| compound | system | method | remark | result |
|---|---|---|---|---|
| reaction H2* + O* → OH* + H* on Ru(0001) precovered with 11.8 O per nm² | 1.02 nm² surface supercell | rev-vdW-DF2 | not checked against measurements; a stray imaginary mode, so a lower structure may lie near | reaction energy with each species adsorbed separately -0.60 eV |
| clean TiN (100) facet | reaction AcOH → OAc* + H* (by O-H scission, with the H going to the surface's N; AcOH = acetic acid), 1.16 nm² surface unit cell | RPBE//r2SCAN+rVV10 | not checked against measurements | reaction energy with the products still adsorbed, referenced to the separated reactants -0.71 eV |
| amorphous InGaZnO4 quenched at 3 K/ps | O atom (bonded to 3 Ga; 3.09 Å from the defect) at an O vacancy (charge +2; the missing O was bonded to 2 In and 1 Zn; nearest metals In at 2.2 Å, Zn at 2.5 Å, Ga at 2.9 Å, In at 3.4 Å and Zn at 3.5 Å) | LAK on r2SCAN geometries | such values missed their lab check; a learned potential made the glass | ¹⁷O QCC (C_Q) 5.61 MHz |
| In2O3 (amorphous) | O atom (neighbours In at 2.11 Å (which has 5 O), In at 2.11 Å (5 O), In at 2.15 Å (5 O), In at 2.30 Å (5 O)), quenched, defect-free, sample ID 3, 1 eV broadening applied, energy calibrant: measured ZnO peak | r2SCAN with half a core hole | not checked against measurements; a learned potential made the glass | O K-edge absorption intensity at the top of peak 1 of 3 (as a cross section) 1.37 Mb; O K-edge XAS peak cross-section (peak 2 of 3) 0.62 Mb; O K-edge absorption cross section at the 3rd of 3 peaks 0.50 Mb |